First-principles data

PBEsol gives Co3Ge2S2 (R-3m) a density of states within about 0.2 eV of the Fermi level of 0.631 states/eV per atom, a spin polarisation near the Fermi level of 13.61 % and a largest spin moment on one atom of 0.150 μB.
r²SCAN gives NiMn7 (Pmmm, No. 47) (remark: doubtful) a density of states within about 0.2 eV of the Fermi level of 0.912 states/eV per atom, a spin polarisation near the Fermi level of -4.50 % and a largest spin moment on one atom of 2.772 μB.
PBEsol predicts that PbHgSTe (I-4m2) has a density of states within about 0.2 eV of the Fermi level of 0.299 states/eV per atom.
r²SCAN gives Ag4YBa (F-43m, No. 216) a density of states within about 0.2 eV of the Fermi level of 0.714 states/eV per atom.
r²SCAN predicts that BiMgSeS (R3m, No. 160) has a density of states within about 0.2 eV of the Fermi level of 0.315 states/eV per atom and a mean Fermi velocity of 5.842 10⁵ m/s.
BEEF-vdW predicts that Zr2HgAl (I4/mmm) has a density of states within about 0.2 eV of the Fermi level of 0.801 states/eV per atom, a mean Fermi velocity of 4.081 10⁵ m/s and an energy relative to the P4/mmm structure of 52.35 meV/atom.
rMS-RPBEl predicts that Zn2CoMn (P4/mmm, No. 123) has a density of states within about 0.2 eV of the Fermi level of 0.452 states/eV per atom, a mean Fermi velocity of 4.822 10⁵ m/s, a spin polarisation near the Fermi level of -41.30 % and a largest spin moment on one atom of 3.531 μB.
PBEsol predicts that Cu3V (Pm-3m, No. 221) has a density of states within about 0.2 eV of the Fermi level of 0.689 states/eV per atom, a mean Fermi velocity of 3.330 10⁵ m/s, a spin polarisation near the Fermi level of -14.79 %, an elastic constant C11 of 188.8 GPa, an elastic constant C12 of 137.2 GPa and an elastic constant C44 of 81.08 GPa.